Computed values

- ordered In0.75Ga0.25Te (I422), uniaxially strained by -0.8% along [001]: optB88-vdW calculated min. direct gap 0.240 eV
- S2SeSn3 (C2/m): HSE06@PBE calculated min. direct gap 0.532 eV
- Sn2S3Se, sheet, +1.5% uniaxial strain along a shortest lattice vector: GLLB-SC calculated min. direct gap 1.984 eV
- rock-salt PbSe (Fm-3m): HSE06 calculated min. direct gap 0.715 eV [observed: smallest direct gap = 0.29 eV (rocksalt, 300 K)]
- ordered W0.5Mo0.5Te2, 2D form, uniaxial strain of +1.5% in the sheet plane, transverse to the shortest primitive vector, no Poisson relaxation: HSE06@PBE calculated min. direct gap 1.604 eV
- vacancy-ordered double perovskite Cl6Rb2Te, -3.6% equibiaxial strain in (001): GGA-PBE calculated min. direct gap 2.784 eV
- cubic AlLaO3 (Pm-3m), uniaxially strained by +2% along [110]: HSE06@PBE calculated min. direct gap 5.088 eV [observed: unstrained AlLaO3 (perovskite, R-3c): band gap = 5.6 eV]
- As2BrClZr2, 2D form: LDA calculated min. direct gap 1.137 eV